Calculated properties

* LiThNSe (space group R3̄m, rhombohedral), [112̄0], [11̄00] shear strain component = +6.75%: PBE0-1/3 computed band gap 4.05 eV
* Au₂B₂STe₂Se (space group C2, monoclinic): LDA+U computed band gap 0.54 eV
* CsRbHCl (space group R3m, rhombohedral), (0001) in-plane biaxial strain of +1.6%: LC-ωPBE computed band gap 9.39 eV
* orthorhombic tridymite (silica) (space group C222₁, orthorhombic), (100) in-plane biaxial strain of +1%: HISS computed band gap 8.29 eV [experimental value: unstrained SiO2 (phase not stated): band gap 9.0 eV (300 K)]
* LiNbO3-type MgTiO3 (space group R3c), +2% uniaxial strain along [11-20], other dimensions held: r²SCAN+D3(BJ)-ATM computed band gap 3.85 eV [experimental value: unstrained MgTiO3 (R-3): band gap 3.7 eV (298 K)]
* W₂ReS₅Te (space group Cm, monoclinic): HSE06+D3(BJ) computed band gap 0.00 eV
* Ba₂FeAgO₆ (space group Fm3̄m, cubic): r2SCAN meta-GGA (remark: not the ground state) computed band gap 0.00 eV
* IrPdCuAl (space group F4̄3m, cubic): LAK computed band gap 0.00 eV
* dicobalt nitride (space group Pnnm, orthorhombic), (001) in-plane biaxial strain of +1.6%: PBEsol+DMFT computed band gap 0.00 eV
* Pb3GeO6 (space group R-3): TASK computed band gap 0.87 eV
* Mg₄HfGe₃O₁₂ (space group P1̄, triclinic): HSE06 hybrid DFT computed band gap 5.06 eV
* Mg₂NF (space group R3̄m, rhombohedral): DFT (PBEsol) computed band gap 0.67 eV
* SrCaCdS₃ (space group C2/c, monoclinic): HSE06 hybrid DFT computed band gap 3.27 eV
* Nb₅Pd (space group Cmmm, orthorhombic), (010) in-plane biaxial strain of -1%: DFT (PBEsol) computed band gap 0.00 eV
* TiNbN₂ (space group Pmm2, orthorhombic): HSE12s computed band gap 0.00 eV
* CrFe₄Pt (space group F4̄3m, cubic): mBEEF computed band gap 0.00 eV